compound; system; theory; E(ε) − E(0) [meV per atom]; average in-plane normal stress (+ tensile, − compressive) [GPa]
cubic Sr₂Si; (001) plane strained biaxially by +1.6%; GAM; 3.089; 1.123